Calculated properties

formula	symmetry	theory	largest atomic moment [μB]	magnetisation [T]	lead of parallel spins over the best other order [meV per magnetic atom]
TiVF6	R-3	r2SCAN+U	2.11	0.32	8.5